DFT results

CoCuGaAs in Pmn21 was studied in r²SCAN, where its formation energy equals -0.07 eV per atom.
In3GaSb4 in Amm2, orthorhombic was studied in PBEsol, where its formation energy equals -0.07 eV per atom.